First-principles data

According to a tunnelling model on r2SCAN (VASP, relaxed), the B_Si defect with 1 Ti and 4 Si in its coordination shell at site 5 in plane 1 of the Si/a-Ti0.50Si0.50 junction (wide sample 6) has a log10 of the specific contact resistance in Ω cm² of -9.03.
At the HSE06 level, the P hop NH (O site) → Si⁴⁺ → O at SiO2/Si(110) (model C, around site 30, Si-O-Si = 156° and 147°, ε = -3.0%) shows a formation energy with respect to the atom in crystalline silicon of 3.82 eV and an E_final − E_initial for the jump of 0.595 eV.